Simulation summary

Q: What does DFT (PBEsol) give for trigonal ordered Cd₀.₈₇₅Hg₀.₁₂₅Te (P3m1)?
A: The CBM effective mass is 0.04 mₑ.

Task: estimate the hybrid DFT (HSE06) result for orthorhombic Rh₂CuAl₃ (Cmmm).
Answer: near-Fermi-level density of states (DOS, window half-width ≈ 0.2 eV) 0.340 states/eV per atom